We ran r²SCAN on an O atom (bonded to 1 In and 2 Ga at 1.83 to 2.12 Å) in amorphous indium gallium zinc oxide with an atomic ratio of In:Ga:Zn = 1:3:2 (defect-free, melt-quenched sample 8) (remark: such values missed their lab check; a learned potential made the glass) and found that its ¹⁷O quadrupole coupling constant (C_Q) is 4.93 MHz and its electric field gradient asymmetry parameter is 0.31.
We ran LAK on r²SCAN geometries on a Zn atom (bonded to 4 O; 2.39 Å from the defect) at an O vacancy holding one H (charge +1; as H on metal; the missing O was bonded to 2 Ga and 2 Zn; nearest metals Zn at 1.9 Å, Ga at 1.9 Å, Zn at 2.4 Å, Ga at 2.4 Å and Zn at 3.4 Å) in amorphous gallium zinc oxide with an atomic Ga:Zn ratio of 2:1 (remark: such values missed their lab check; a learned potential made the glass) and found that its C_Q(⁶⁷Zn) is -23.3 MHz.